Calculated properties

Task: estimate the PBEsol ΔSCF on r²SCAN+rVV10 geometries result for a surface O atom (bonded to H and Zr; accepting an H bond from O; 0.3 Å above the adsorbate-free surface's top heavy atom) beside intact adsorbed H2O on hydroxylated monoclinic ZrO2(-111), with 4.5 bridging OH per nm² (coverage 0.75 per nm²) (remark: its lab check passed, but had no case like this; a bond of the surface opens).
Answer: E$_B$(O 1s) (adsorbate-free surface E$_{vac}$ = 0, calibrated to one experimental line) 535.98 eV and O 1s core-level shift with respect to the substrate line 1.15 eV

Task: estimate the PBEsol ΔSCF on r²SCAN+rVV10 geometries result for an O atom (bonded to O and Hf of the surface; accepting an H bond from O) of adsorbed atomic O on hydroxylated m-HfO$_2$(001) at a bridging OH coverage of 7.6 nm⁻² (adsorbed at a surface density of 0.95 × 10¹⁴ per cm²) (remark: its lab check passed, but had no case like this; less sure, as electrons probably drifted into a level that the hole pulls down).
Answer: E$_B$(O 1s) (adsorbate-free surface E$_{vac}$ = 0, calibrated to one experimental line) 536.81 eV and O 1s core-level shift with respect to the substrate line 1.40 eV

Task: estimate the r²SCAN ΔSCF on r²SCAN+rVV10 geometries result for a surface O atom (bonded to 3 Cu, and to Si of the adsorbate; 0.1 Å above the adsorbate-free surface's top heavy atom) beside reacted SiH2I2 (split into H2ISi (on Cu and O) and I (on Cu)) on bare Cu2O(111) (coverage 0.81 per nm²) (remark: its lab check passed, but had no case like this; another termination may be more stable; the surface is metastable, as it has a lower form; includes a rearrangement of the slab; other products may be lower).
Answer: E$_B$(O 1s) (adsorbate-free surface E$_{vac}$ = 0, calibrated to one experimental line) 537.12 eV, O 1s core-level shift with respect to the substrate line 1.39 eV, initial-state term of ΔE$_B$(O 1s) relative to the substrate line 0.67 eV and final-state contribution to the O 1s core-level shift relative to the substrate peak 0.72 eV

Task: estimate the PBEsol ΔSCF on r²SCAN+rVV10 geometries result for a surface O atom (bonded to Si, and to Si of the adsorbate; 0.1 Å above the adsorbate-free surface's top heavy atom) beside the adsorbed product of the step O-SiMe2(NMe2)* + O3 → O-SiMe(NMe2)(OOOMe)* (earlier: SiMe2(NMe2)2 binds at O-H and loses NMe2 as HNMe2) on α-cristobalite SiO$_2$(101) surface with 4.9 single silanol groups per nm² (adsorbed at a surface density of 0.61 × 10¹⁴ per cm²) (remark: its lab check passed, but had no case like this; the product may have lower forms).
Answer: E$_B$(O 1s) (adsorbate-free surface E$_{vac}$ = 0, calibrated to one experimental line) 537.74 eV and O 1s core-level shift with respect to the substrate line -0.20 eV

Q: What does HSE06 ΔSCF on r²SCAN+rVV10 geometries give for a surface O atom (bonded to Ti, and to Ti of the adsorbate; 0.3 Å above the adsorbate-free surface's top heavy atom) beside the adsorbed product of the step O-H* + Ti(OEt)4 → O-Ti(OEt)3* + EtOH on hydroxylated anatase TiO$_2$(001) surface (4.7 terminal OH/nm²) (adsorbed at a surface density of 0.78 × 10¹⁴ per cm²) (remark: its lab check passed, but had no case like this; the real surface's full reconstruction is left out; the product may have lower forms)?
A: The E$_B$(O 1s) (adsorbate-free surface E$_{vac}$ = 0, calibrated to one experimental line) is 535.43 eV and the O 1s core-level shift with respect to the substrate line is -0.33 eV.

Task: estimate the PBEsol ΔSCF on r²SCAN+rVV10 geometries result for an O atom (in C6O5W; bonded to C, and to Al of the surface; O-C 1.21 Å, O-surface Al 1.94 Å) of reacted W(CO)6 (split into C6O5W (on Al and N) and O (on Al)) on bare, unpassivated (10$\bar{1}$0) AlN (adsorbed at a surface density of 1.08 × 10¹⁴ per cm²) (remark: its lab check passed, but had no case like this; other products may be lower).
Answer: E$_B$(O 1s) (adsorbate-free surface E$_{vac}$ = 0, calibrated to one experimental line) 538.01 eV

Q: What does PBEsol ΔSCF on r²SCAN+rVV10 geometries give for an O atom (bonded to Si and Ge of the surface) of reacted O3 (split into 2 × O (on Si) and O (on Ge and Si)) on (100)-oriented Si$_{0.5}$Ge$_{0.5}$ in the 2×1 dimer reconstruction with one chemisorbed Cl at every dimer atom (adsorbed at a surface density of 0.82 × 10¹⁴ per cm²) (remark: one random arrangement of the alloy; other products may be lower)?
A: The E$_B$(O 1s) (adsorbate-free surface E$_{vac}$ = 0, calibrated to one experimental line) is 536.59 eV.

Q: What does PBEsol ΔSCF on r²SCAN+rVV10 geometries give for an O atom (in C2H3O2; bonded to C, and to La of the surface; accepting an H bond from O; one of 2 alike) of reacted acetic acid (split into C2H3O2 (on La) and H (on O)) on hydroxylated hexagonal La2O3(0001), with 10.0 OH per nm² (coverage 0.83 per nm²) (remark: its lab check passed, but had no case like this; one of several forms of this termination; the surface is metastable, as it has a lower form; other products may be lower; a little less sure, as it converged slowly)?
A: The E$_B$(O 1s) (adsorbate-free surface E$_{vac}$ = 0, calibrated to one experimental line) is 535.43 eV.

Q: What does r²SCAN ΔSCF on r²SCAN+rVV10 geometries give for an O atom (in OH; bonded to H, and to 3 Ti of the surface) of reacted acetic acid (split into C2H3O (on Ti) and OH (on Ti)) on clean Ti(0001) surface (adsorbed at a surface density of 0.84 × 10¹⁴ per cm²) (remark: its lab check passed, but had no case like this; other products may be lower)?
A: The O 1s core-level binding energy relative to E$_F$ (calibrated against one experimental peak) is 532.82 eV.

Q: What does LAK ΔSCF on r²SCAN geometries give for an O atom (bonded to 1 Al at 1.78 Å and 2 Hf at 2.03 to 2.15 Å; bonded to the added Al; 1.7 Å into the amorphous HfO2 from the electrode's outer plane) at Al on Ta's site (in the electrode's outer plane) in a stack of TaN(001)/a-HfO$_2$/TaN(001) stack with 4.8 extra O atoms per nm² (remark: atoms' shifts narrowly missed their lab check; one small model of the interface; the stack has a lower, rebuilt form; the oxide's binding energies are probably too high)?
A: The Fermi-level-referenced O 1s binding energy (calibrated with one measured line) is 531.13 eV.

Q: What does PBEsol ΔSCF on r²SCAN+rVV10 geometries give for an O atom (in C6H17HfN2O; bonded to H and Hf) of the adsorbed product of the step O-Hf(NEtMe)3* + H2O → O-Hf(NEtMe)2(OH)* + HNEtMe (earlier: Hf(NEtMe)4 binds at O-H and loses NEtMe as HNEtMe) on amorphous InGaZnO4 with 6.9 OH per nm² (coverage 0.86 per nm²) (remark: its lab check passed, but had no case like this; one small patch, and a learned potential made the glass; the surface is metastable, as it has a lower form; the product may have lower forms)?
A: The E$_B$(O 1s) (adsorbate-free surface E$_{vac}$ = 0, calibrated to one experimental line) is 535.96 eV and the O 1s core-level shift with respect to the substrate line is 1.31 eV.

Task: estimate the HSE06 ΔSCF on r²SCAN+rVV10 geometries result for an O atom (in ClMoO2; bonded to Mo, and to Y of the surface) of reacted MoO2Cl2 (split into ClMoO2 (on O and Y) and Cl (on Y)) on fluorinated bixbyite Y$_2$O$_3$(111) with a bridging fluorine density of 3.1 × 10¹⁴ cm⁻² (adsorbed at a surface density of 0.52 × 10¹⁴ per cm²) (remark: its lab check passed, but had no case like this; other products may be lower; less sure, as electrons probably drifted into a level that the hole pulls down).
Answer: E$_B$(O 1s) (adsorbate-free surface E$_{vac}$ = 0, calibrated to one experimental line) 536.46 eV and O 1s core-level shift with respect to the substrate line 2.54 eV